Simulation summary

r²SCAN run on CaCsAt3 (No. 194), barium incorporated on the cesium sublattice (BaCs), 1/6 substitution (remark: doubtful: a reported test of magnetic order or of stability may not show what is said of it) finished: mean dopant–neighbour distance over the 12 closest atoms = 4.391 Å